DFT results

When Fe2Ca2O7 [Fd-3m, cubic] is calculated with r²SCAN+U, the total magnetic moment per atom is 0.55 μB per atom.
When NiPb2SrO6 [R3, rhombohedral] is calculated with r²SCAN+U, the total magnetic moment per atom is 0.00 μB per atom.
When Cs2Ba4Si2O10 [I4/m, tetragonal] is calculated with r2SCAN meta-GGA, the total magnetic moment per atom is 0.00 μB per atom.
We ran r2SCAN meta-GGA on Pt2UGe2 [P4/nmm, tetragonal] and found that its total magnetic moment per atom is 0.00 μB per atom.
We ran GGA-PBE on TaCsTe3 [P63/mmc, hexagonal] and found that its total magnetic moment per atom is 0.00 μB per atom.
We ran r2SCAN meta-GGA on Au2YLuSi2 [P-6m2, hexagonal] and found that its total magnetic moment per atom is 0.00 μB per atom.
We ran r²SCAN+rVV10 on Ti2Te2S [R-3m, rhombohedral] and found that its total magnetic moment per atom is 0.00 μB per atom.
When SnCuSc [R3m, rhombohedral] is calculated with r2SCAN meta-GGA, the total magnetic moment per atom is 0.00 μB per atom.
When calcite-type AlBO3 [R-3c] is calculated with r²SCAN0, the total magnetic moment per atom is 0.00 μB per atom.
When AuLu3SiS7 [P63, hexagonal] is calculated with r²SCANh, the total magnetic moment per atom is 0.00 μB per atom.
When RbOCN [Ima2, orthorhombic] is calculated with r2SCAN meta-GGA, the total magnetic moment per atom is 0.00 μB per atom.
When VNbI6 [P2/m, monoclinic] is calculated with r²SCAN+rVV10, the total magnetic moment per atom is 0.00 μB per atom.
When V2WO6 [P42/mnm] is calculated with r2SCAN meta-GGA, the total magnetic moment per atom is 0.00 μB per atom.
We ran r²SCANh on Li15Sb2As3 [C2/m, monoclinic] and found that its total magnetic moment per atom is 0.00 μB per atom.
We ran r²SCANh on BaBeGe2S6 [C2] and found that its total magnetic moment per atom is 0.00 μB per atom.
When SrIn2Se4 [I422] is calculated with r2SCAN meta-GGA, the total magnetic moment per atom is 0.00 μB per atom.
We ran HSE06 hybrid DFT on AlMgF5 [Immm, orthorhombic] and found that its total magnetic moment per atom is 0.00 μB per atom.
We ran r²SCAN+U on Mn2CuF6 [P2, monoclinic] and found that its total magnetic moment per atom is 0.44 μB per atom.
When AlCu3Li2 [R-3m, rhombohedral] is calculated with r2SCAN meta-GGA, the total magnetic moment per atom is 0.00 μB per atom.
When TcMn6Ir6 [I4/mmm] is calculated with r2SCAN meta-GGA, the total magnetic moment per atom is 0.00 μB per atom.
We ran r2SCAN meta-GGA on PdGdAs [R3m, rhombohedral] (remark: the magnetic order is undecided) and found that its total magnetic moment per atom is 0.00 μB per atom.
When NiMnC2O6 [R-3, rhombohedral] is calculated with r²SCAN+U, the total magnetic moment per atom is 0.30 μB per atom.
We ran r2SCAN meta-GGA on Li2RhPb [P4/nmm] and found that its total magnetic moment per atom is 0.00 μB per atom.
When Sn5Rh3Y2 [Cmc21, orthorhombic] is calculated with r2SCAN meta-GGA, the total magnetic moment per atom is 0.00 μB per atom.